At the r2SCAN ΔSCF on r2SCAN+rVV10 geometries level, a surface Zn atom (bonded to 3 O, and to N of the adsorbate; 0.3 Å above the adsorbate-free surface's top heavy atom) beside the adsorbed product of the step SiH2(NEt2)2 → SiH2(NEt2)* + NEt2* on pristine (101̄0)-oriented slab of wurtzite-phase ZnO (coverage 0.75 × 10¹⁴ cm⁻²) (remark: its lab check passed, but had no case like this; the product may have lower forms) shows a Zn 2p3/2 BE shift from the substrate signal of 0.92 eV, an initial-state Zn 2p3/2 chemical shift referenced to the substrate signal of 0.92 eV and a final-state relaxation term in BE(Zn 2p3/2) − BE(substrate Zn 2p3/2) of 0.00 eV.